DFT results

An O atom (bonded to Si and Ti of the surface) of adsorbed atomic O on TiSi₂(001) (Strukturbericht C54, clean surface) (θ = 0.64 nm⁻²) was studied in r2SCAN on r2SCAN+rVV10 geometries (remark: the thin slab distorts; the surface is metastable, as it has a lower form), where its Q_Bader of O (ground state) equals -1.43 e, its Bader charge on core-ionised O, counting the hole's positive charge equals -0.91 e and its adsorbate's uptake of Bader electrons in response to core ionisation (overstates the charge transfer) equals 0.48. A surface O atom (bonded to 3 Hf, and to Hf of the adsorbate; 1.1 Å below the adsorbate-free surface's top heavy atom) beside the adsorbed product of the step O-HfBr3* + H2O → O-HfBr2(OH)* + HBr (earlier: HfBr4 binds at O-H and loses Br as HBr) on hydroxylated (1̄11) surface of monoclinic HfO₂ with 2.3 terminal and 2.3 bridging OH groups per nm² (θ = 0.76 nm⁻²) was studied in r2SCAN on r2SCAN+rVV10 geometries (remark: the product may have lower forms), where its Q_Bader of O (ground state) equals -1.35 e and its Bader charge on core-ionised O, counting the hole's positive charge equals -0.83 e. Within r2SCAN on r2SCAN+rVV10 geometries, an O atom (bonded to C, and to Ir of the surface) of intact adsorbed acetone on bare Ir(111) (coverage 0.98 per nm²) is found to have a Q_Bader of O (ground state) of -1.14 e, a Bader charge on core-ionised O, counting the hole's positive charge of -0.74 e and an adsorbate's uptake of Bader electrons in response to core ionisation (overstates the charge transfer) of 0.74. A surface O atom (bonded to Si, and to Si of the adsorbate; 0.1 Å above the adsorbate-free surface's top heavy atom) beside the adsorbed product of the step O-SiMe2(NMe2)* + iPrOH → O-SiMe2(OiPr)* + HNMe2 (earlier: SiMe2(NMe2)2 binds at O-H and loses NMe2 as HNMe2) on α-cristobalite SiO2(101) with 4.9 single silanols per nm² (coverage 0.61 per nm²) was studied in r2SCAN on r2SCAN+rVV10 geometries (remark: the product may have lower forms), where its Q_Bader of O (ground state) equals -1.63 e and its Bader charge on core-ionised O, counting the hole's positive charge equals -0.90 e. An O atom (in C2H3O2; bonded to C, and to Mg of the surface; accepting an H bond from O; one of 2 alike) of reacted acetic acid (split into C2H3O2 (on Mg) and H (on O)) on clean MgO(100) (θ = 0.71 nm⁻²) was studied in r2SCAN on r2SCAN+rVV10 geometries (remark: other products may be lower), where its Q_Bader of O (ground state) equals -1.31 e, its Bader charge on core-ionised O, counting the hole's positive charge equals -0.74 e, its adsorbate's uptake of Bader electrons in response to core ionisation (overstates the charge transfer) equals 0.11 and its difference between the highest and lowest initial-state O 1s shifts of like atoms equals 0.08 eV. A surface O atom (bonded to 2 La, and to Hf of the adsorbate; 0.2 Å below the adsorbate-free surface's top heavy atom; one of 2 alike) beside the adsorbed product of the step O-H* + O-Hf(NEtMe)3* → (O)2Hf(NEtMe)2* + HNEtMe (earlier: Hf(NEtMe)4 binds at O-H and loses NEtMe as HNEtMe) on hydroxylated hexagonal La2O3(0001), with 10.0 OH per nm² (coverage 0.83 per nm²) was studied in r2SCAN on r2SCAN+rVV10 geometries (remark: one of several forms of this termination; the surface is metastable, as it has a lower form; the product may have lower forms; a little less sure, as it converged slowly), where its Bader charge on core-ionised O, counting the hole's positive charge equals -0.80 e. Within r²SCAN, a C–C defect pair (C_O–C_O) in HZO [Pc] (polar orthorhombic phase, alternating Hf and Zr (001) layers, charge state +2, one O site coordinated by 2 Hf (2.04–2.13 Å) and 1 Zr (2.17 Å), the other by 2 Hf (2.04–2.14 Å) and 1 Zr (2.17 Å)) (remark: leaves out electrons in basins with no nucleus) is found to have a Bader charge on a single O atom at 3.6 Å from the defect centre of -1.32 e, a Bader charge on a single Hf atom at 3.6 Å from the defect centre of 2.63 e, a Bader charge on a single O atom at 3.7 Å from the defect centre of -1.31 e, an average Bader charge of 2 O atoms 3.9 Å from the defect center of -1.32 e, a Bader charge on a single O atom at 4.6 Å from the defect centre of -1.32 e and a Bader charge on a single O atom at 5.2 Å from the defect centre of -1.33 e. A vacancy–vacancy defect pair (V_Sn–V_O) in alpha-stannous oxide [P4/nmm] (charge state 0) was studied in r²SCAN, where its average Bader charge of 2 O atoms 2.4 Å from the defect center equals -1.28 e, its average Bader charge of 2 Sn atoms 2.9 Å from the defect center equals 1.25 e, its Bader charge on a single Sn atom at 3.0 Å from the defect centre equals 1.25 e, its average Bader charge of 3 O atoms 3.1 Å from the defect center equals -1.30 e, its Bader charge on a single Sn atom at 3.7 Å from the defect centre equals 1.33 e and its average Bader charge of 2 Sn atoms 3.8 Å from the defect center equals 1.33 e. O at a vacancy trap on the Ni sublattice of nickel monoaluminide [Pm3̄m] (4 Al and 1 Ni around the oxygen atom) was studied in r²SCAN, where its net Bader charge of oxygen equals -1.71 e and its Bader atomic volume of oxygen equals 11.6 Å^3. Within r2SCAN on r2SCAN+rVV10 geometries, a surface O atom (bonded to 3 Ru, and to Si of the adsorbate; 0.4 Å above the adsorbate-free surface's top heavy atom) beside reacted SiMe3Cl (split into C3H9Si (on O) and Cl (on Ru)) on Ru(0001)-(2×2) with 0.25 ML of O in hcp sites (θ = 0.99 nm⁻²) (remark: other products may be lower) is found to have a Q_Bader of O (ground state) of -1.31 e and a Bader charge on core-ionised O, counting the hole's positive charge of -0.87 e. Within r²SCAN, a Ge-on-Y substitution in C-type yttria (Y site (6 × O, 2.25–2.33 Å), q = +1) is found to have an average Bader charge of 4 O atoms 1.8 Å from the defect center of -1.40 e, an average Bader charge of 2 O atoms 2.8 Å from the defect center of -1.43 e, an average Bader charge of 2 Y atoms 3.6 Å from the defect center of 2.20 e, an average Bader charge of 4 Y atoms 3.7 Å from the defect center of 2.21 e, an average Bader charge of 4 Y atoms 3.8 Å from the defect center of 2.21 e and an average Bader charge of 2 Y atoms 4.0 Å from the defect center of 2.20 e. A surface O atom (bonded to 4 Al; 2.1 Å below the surface's top heavy atom; one of 21 alike) of fluorine-terminated alpha-Al₂O₃(0001) with 15.3 bridging fluorine atoms per square nanometer was studied in r2SCAN on r2SCAN+rVV10 geometries, where its Q_Bader of O (ground state) equals -1.67 e and its Bader charge on core-ionised O, counting the hole's positive charge equals -0.95 e. Within r2SCAN on r2SCAN+rVV10 geometries, an O atom (in O3Ru; bonded to Ru) of reacted RuO4 (split into O2Ru (on Al and Ru) and 2 × O (on Al and Ru)) on clean RuAl(110) (θ = 1.00 nm⁻²) (remark: other products may be lower) is found to have a Q_Bader of O (ground state) of -0.60 e, a Bader charge on core-ionised O, counting the hole's positive charge of -0.50 e and an adsorbate's uptake of Bader electrons in response to core ionisation (overstates the charge transfer) of 1.00. An O atom (in C5H3F6O2; bonded to H and C; donating an H bond to O) of reacted hexafluoroacetylacetone (enol) (turned into C5H3F6O2 (with H from the slab, on Si)) on H–Si(100)(2×1) with one Si–H bond per dimer atom (θ = 0.85 nm⁻²) was studied in r2SCAN on r2SCAN+rVV10 geometries (remark: other products may be lower), where its Q_Bader of O (ground state) equals -1.17 e, its Bader charge on core-ionised O, counting the hole's positive charge equals -0.75 e and its adsorbate's uptake of Bader electrons in response to core ionisation (overstates the charge transfer) equals 0.10. Within r²SCAN, a Si–Al defect pair (Si_Ga–Al_Ga) in monoclinic gallium(III) oxide (defect charge +1, Ga sites with CN = 6 (host Ga–O 1.94–2.07 Å) and CN = 4 (host Ga–O 1.84–1.87 Å)) is found to have a Bader charge on a single O atom at 0.9 Å from the defect centre of -1.58 e, an average Bader charge of 2 O atoms 2.1 Å from the defect center of -1.40 e, a Bader charge on a single O atom at 2.2 Å from the defect centre of -1.50 e, an average Bader charge of 2 O atoms 2.8 Å from the defect center (lower-valued of 2 types at that distance) of -1.48 e, a mean net Bader charge of 2 oxygen atoms located 2.8 Å from the center of the defect (algebraically higher of 2 site types there) of -1.38 e and a Bader charge on a single Ga atom at 2.9 Å from the defect centre of 1.99 e. A surface O atom (bonded to H and Zr; accepting an H bond from O; 0.4 Å above the adsorbate-free surface's top heavy atom) beside intact adsorbed SiMe3(NMe2) on hydroxylated monoclinic ZrO₂ (1̄11) facet with 4.5 μ-OH groups per nm² (θ = 0.75 nm⁻²) was studied in r2SCAN on r2SCAN+rVV10 geometries (remark: a bond of the surface opens), where its Q_Bader of O (ground state) equals -1.26 e and its Bader charge on core-ionised O, counting the hole's positive charge equals -0.86 e.